Calculated properties

We ran PBEsol on HSE06 geometries on N on O's site next to Nb on Hf's site in monoclinic HfO2 in P21/c (charge -1, spin 1/2, on the O site with 4 Hf at a mean 2.20 Å, about C1 symmetry, nucleus: N with 1 Nb at 2.12 Å and 3 Hf at 2.12 to 2.17 Å, part of the defect, 2.12 Å from the atom with the most spin) and found that its isotropic ¹⁴N hfcc is -1.76 MHz, its ¹⁴N anisotropic hyperfine constant b (A∥ = a + 2b) is 1.31 MHz, its ¹⁴N nuclear quadrupole coupling constant is -0.83 MHz and its integrated spin magnetization in the atom's Voronoi volume is 0.024 electrons.
When W-site Ga in amorphous W<sub>36</sub>Si<sub>14</sub>N<sub>50</sub> (mean value over the sites sampled) is calculated with RPBE on r2SCAN geometries (remark: not checked against measurements; a learned potential made the glass; only 1 site gave a value; sites were chosen for an easy hop of the host's atom), the E<sub>bind</sub> to an adjacent W vacancy (> 0 for attraction) is 0.78 eV.